Computed values

## wurtzite ZnO doped with Si (4.17% of cation sites), charge-compensated by cation vacancies (4.17% of cation sites), zero stress, one Zn<sub>44</sub>Si<sub>2</sub>O<sub>48</sub> special quasirandom structure (SQS)
r2SCAN+rVV10 results
mean basal-plane Born effective charge of Zn (⊥ c): 2.07 e
Z*<sub>33</sub>(Zn), mean, with axis 3 along c: 2.12 e
mean basal-plane Born effective charge of Si (⊥ c): 3.16 e
Z*<sub>33</sub>(Si), mean, with axis 3 along c: 3.25 e
mean basal-plane Born effective charge of O (⊥ c): -2.03 e
Z*<sub>33</sub>(O), mean, with axis 3 along c: -2.08 e

## beryllium-doped wurtzite ZnO (25% of cation sites), (0001) film, 0% biaxial strain, one Zn<sub>36</sub>Be<sub>12</sub>O<sub>48</sub> SQS
r2SCAN+rVV10 results
mean basal-plane Born effective charge of Zn (⊥ c): 2.03 e
Z*<sub>33</sub>(Zn), mean, with axis 3 along c: 2.11 e
mean basal-plane Born effective charge of Be (⊥ c): 1.94 e
Z*<sub>33</sub>(Be), mean, with axis 3 along c: 1.95 e
mean basal-plane Born effective charge of O (⊥ c): -2.01 e
Z*<sub>33</sub>(O), mean, with axis 3 along c: -2.07 e

## cadmium-doped wurtzite ZnO (16.7% of cation sites), zero stress, one Zn<sub>40</sub>Cd<sub>8</sub>O<sub>48</sub> special quasirandom structure (SQS)
r2SCAN+rVV10 results
mean basal-plane Born effective charge of Zn (⊥ c): 2.12 e
Z*<sub>33</sub>(Zn), mean, with axis 3 along c: 2.16 e
mean basal-plane Born effective charge of Cd (⊥ c): 2.21 e
Z*<sub>33</sub>(Cd), mean, with axis 3 along c: 2.28 e
mean basal-plane Born effective charge of O (⊥ c): -2.14 e
Z*<sub>33</sub>(O), mean, with axis 3 along c: -2.18 e

## wurtzite Zn0.67Mg0.33O with S on 2.08% of the anion sites, stress-free, one quasi-random Zn32Mg16O47S cell
r2SCAN+rVV10 results
mean basal-plane Born effective charge of Zn (⊥ c): 2.01 e
Z*<sub>33</sub>(Zn), mean, with axis 3 along c: 2.05 e
mean basal-plane Born effective charge of Mg (⊥ c): 1.89 e
Z*<sub>33</sub>(Mg), mean, with axis 3 along c: 2.00 e
mean basal-plane Born effective charge of O (⊥ c): -1.98 e
Z*<sub>33</sub>(O), mean, with axis 3 along c: -2.04 e

## Na/Al co-substituted wurtzite ZnO with cation-site fractions of 4.17% Na and 4.17% Al, zero stress, one Zn<sub>44</sub>Na<sub>2</sub>Al<sub>2</sub>O<sub>48</sub> special quasirandom structure (SQS)
r2SCAN+rVV10 results
mean basal-plane Born effective charge of Zn (⊥ c): 2.07 e
Z*<sub>33</sub>(Zn), mean, with axis 3 along c: 2.12 e
mean basal-plane Born effective charge of Na (⊥ c): 1.01 e
Z*<sub>33</sub>(Na), mean, with axis 3 along c: 1.05 e
mean basal-plane Born effective charge of Al (⊥ c): 2.65 e
Z*<sub>33</sub>(Al), mean, with axis 3 along c: 2.68 e

## vacancy-compensated Zn-doped Hf<sub>0.5</sub>Zr<sub>0.5</sub>O<sub>2</sub> (monoclinic, P21/c) with 3.12% Zn on cation sites and 1.56% vacancies on O sites, zero stress, one Zr<sub>16</sub>Hf<sub>15</sub>ZnO<sub>63</sub> special quasirandom structure (SQS)
r2SCAN+rVV10 results
mean Z* of Zn: 2.45 e
mean Z* of Hf: 5.16 e
mean Z* of Zr: 5.23 e
mean Z* of O: -2.60 e

## polar orthorhombic (Pca21) ZrO<sub>2</sub> with Zn on 9.38% of the cation sites and compensating vacancies on 4.69% of the O sites, zero stress, one Zr<sub>29</sub>Zn<sub>3</sub>O<sub>61</sub> special quasirandom structure (SQS)
r2SCAN+rVV10 results
mean Z* of Zn: 2.42 e
mean Z* of Zr: 5.28 e
mean Z* of O: -2.63 e

## Li/B co-substituted wurtzite ZnO with cation-site fractions of 16.7% Li and 16.7% B, zero stress, one Zn<sub>32</sub>Li<sub>8</sub>B<sub>8</sub>O<sub>48</sub> special quasirandom structure (SQS)
r2SCAN+rVV10 results
mean basal-plane Born effective charge of Zn (⊥ c): 2.03 e
Z*<sub>33</sub>(Zn), mean, with axis 3 along c: 2.12 e
mean basal-plane Born effective charge of Li (⊥ c): 1.04 e
Z*<sub>33</sub>(Li), mean, with axis 3 along c: 1.05 e
mean basal-plane Born effective charge of B (⊥ c): 2.27 e
Z*<sub>33</sub>(B), mean, with axis 3 along c: 2.44 e

## wz-ZnO, (0001) epitaxial film, in-plane biaxial strain 0%
r2SCAN+rVV10 results
mean basal-plane Born effective charge of Zn (⊥ c): 2.09 e
Z*<sub>33</sub>(Zn), mean, with axis 3 along c: 2.14 e
mean basal-plane Born effective charge of O (⊥ c): -2.09 e
Z*<sub>33</sub>(O), mean, with axis 3 along c: -2.14 e

## wurtzite ZnO with Mg on 16.7% of the cation sites, (0001) film at +1% biaxial strain, one quasi-random Zn40Mg8O48 cell
r2SCAN+rVV10 results
mean basal-plane Born effective charge of Zn (⊥ c): 2.06 e
Z*<sub>33</sub>(Zn), mean, with axis 3 along c: 2.09 e
mean basal-plane Born effective charge of Mg (⊥ c): 1.90 e
Z*<sub>33</sub>(Mg), mean, with axis 3 along c: 1.99 e
mean basal-plane Born effective charge of O (⊥ c): -2.04 e
Z*<sub>33</sub>(O), mean, with axis 3 along c: -2.08 e

## vacancy-compensated Zn-doped Hf<sub>0.5</sub>Zr<sub>0.5</sub>O<sub>2</sub> (monoclinic, P21/c) with 3.12% Zn on cation sites and 1.56% vacancies on O sites, epitaxially strained to the (111) plane of the polar phase at 0% biaxial strain, in its own lowest-energy orientation, single Zr<sub>16</sub>Hf<sub>15</sub>ZnO<sub>63</sub> SQS
r2SCAN+rVV10 results
remark: the monoclinic phase is strongly distorted
mean Z* of Zn: 2.45 e
mean Z* of Hf: 5.22 e
mean Z* of Zr: 5.28 e
mean Z* of O: -2.62 e